First-principles data

DFT-PBEsol predicts that CuFe [P4/mmm] (remark: doubtful) has a magnetocrystalline anisotropy K per atom (K > 0 for an easy axis) of 0.195 meV/atom and a K_u of 2.766 MJ/m³.
DFT-PBEsol predicts that BiFeCu [P4/nmm] (uniaxial [001] strain of +1.6%) (remark: doubtful) has a magnetocrystalline anisotropy K per atom (K > 0 for an easy axis) of -0.163 meV/atom and a K_u of -1.540 MJ/m³.
DFT (LDA) predicts that Pd5Co [P-6m2] ((0001)-plane biaxial strain: +1.6%) (remark: doubtful) has a magnetocrystalline anisotropy K per atom (K > 0 for an easy axis) of 0.056 meV/atom and a K_u of 0.629 MJ/m³.
SOGGA gives CuMnSc2C [P4/mmm] (remark: not the ground state; doubtful) a magnetocrystalline anisotropy K per atom (K > 0 for an easy axis) of -0.063 meV/atom.
DFT (LDA) gives AlGaIr4Mn2 [P4/mmm] (remark: doubtful) a magnetocrystalline anisotropy K per atom (K > 0 for an easy axis) of 0.026 meV/atom and a K_u of 0.317 MJ/m³.
DFT-PBEsol gives AgAuMn [I4mm] (remark: doubtful) a magnetocrystalline anisotropy K per atom (K > 0 for an easy axis) of -0.095 meV/atom.
DFT-PBEsol gives FeIr2Zn [P4/mmm] (+2% biaxial strain in the (001) plane) (remark: doubtful) a magnetocrystalline anisotropy K per atom (K > 0 for an easy axis) of -0.474 meV/atom and a K_u of -5.718 MJ/m³.
rVV10 predicts that CoNbSe2 [P-4m2] (remark: doubtful) has a magnetocrystalline anisotropy K per atom (K > 0 for an easy axis) of -0.045 meV/atom.
DFT-PBEsol predicts that Al2Co4MoTa [P4/mmm] (remark: doubtful) has a magnetocrystalline anisotropy K per atom (K > 0 for an easy axis) of 0.013 meV/atom and a K_u of 0.168 MJ/m³.
DFT-PBEsol gives Fe2CrCSn [P4/mmm] (remark: doubtful) a magnetocrystalline anisotropy K per atom (K > 0 for an easy axis) of -0.027 meV/atom and a K_u of -0.386 MJ/m³.
DFT (LDA) predicts that L12 Pt3Fe ((001)-plane biaxial strain: +1.6%) (remark: not the ground state; doubtful) has a magnetocrystalline anisotropy K per atom (K > 0 for an easy axis) of -0.266 meV/atom and a K_u of -3.016 MJ/m³. When Pt3Fe (chemically disordered, Fm-3m) is measured, the magnetic anisotropy constant is 0.006 MJ/m³ (film, uniaxial Ku, disordered by ion irradiation).
optPBE-vdW gives Co2RuMgC [P4/mmm] (remark: doubtful) a magnetocrystalline anisotropy K per atom (K > 0 for an easy axis) of -0.010 meV/atom, a K_u of -0.142 MJ/m³ and an element-resolved orbital moment for the most magnetic element of 0.007 μ_B.